Ru(dmbd)(CO)3 adsorbed on Ru(0001) precovered with 5.0 O per nm², 1.59 nm² cell, dmbd: 2,3-dimethylbutadiene | rev-vdW-DF2 (remark: this method missed its lab check on clean surfaces; a ligand is bound by another atom than usual; an adsorbed state may be short-lived) | change in adsorption energy from the clean surface (positive if weaker): 0.75 eV
adsorbed H atom on B-precovered Mo(110), B precoverage 24.0 × 10¹⁴ cm⁻², cell cross-section 1.75 nm^2 | optB88-vdW//rev-vdW-DF2 (remark: the same calculation in rev-vdW-DF2 missed its lab check on clean surfaces; the search may have missed a lower arrangement of the layer; the clean surface's cell may differ in width) | change in adsorption energy from the clean surface (positive if weaker): -0.12 eV
CH3 adsorbed on Rh(111) precovered with 1.3 acac per nm², 1.57 nm² cell, acac: acetylacetonate | rev-vdW-DF2 (remark: this method missed its lab check on clean surfaces; the clean surface's cell may differ in width) | change in adsorption energy from the clean surface (positive if weaker): 0.06 eV